Formula; Space group; Method; Result
Cs2NpBr2Cl4; I4/mmm; r²SCAN+U; "electrons per atom (filled shells, Cs 5p) 6.0; band centre from the valence band top (filled shells, Cs 5p) -6.48 eV; electrons per atom (filled shells, Np 6d) 2.2; electrons per atom (filled shells, Np 5f) 3.8; band centre from the valence band top (filled shells, Np 5f) -0.68 eV; electrons per atom (filled shells, Br 4p) 5.4"
Ni4P3S5; R3, #146; r²SCAN; magnetic moment 0.09 μB per atom
Ca3Pa2ZrN6; C2/m, #12; HSE06; calculated band gap 0.00 eV
Sn2SeI2; R-3m, #166; r²SCAN+rVV10; volume 34.6 Å³ per atom